With r2SCAN meta-GGA, we obtain for MgPd4Ag (Cmmm) a magnetization M of 0.00 Bohr magnetons per atom.
With r2SCAN meta-GGA, we obtain for Zr2S3 (C2/m, #12) a magnetization M of 0.00 Bohr magnetons per atom.
Calculations on SrCa15Al24O52 (R3m, #160) with r2SCAN meta-GGA yield a magnetization M of 0.00 Bohr magnetons per atom.
With vdW-DF-cx, we obtain for Ca18Ga17AlSe18S27 (P3m1, #156) a magnetization M of 0.00 Bohr magnetons per atom.
With HSE06 hybrid DFT, we obtain for GaTaO3 (C2/m, #12) a magnetization M of 0.00 Bohr magnetons per atom.
With r2SCAN meta-GGA, we obtain for In31SnN32 (Pm-3m, #221) a magnetization M of 0.00 Bohr magnetons per atom.
With HSE06 hybrid DFT, we obtain for AgCu2NbSe4 (P-42m, #111) a magnetization M of 0.00 Bohr magnetons per atom.
Calculations on Ca2Mg3Al (R-3m, #166) with r2SCAN+rVV10 yield a magnetization M of 0.00 Bohr magnetons per atom.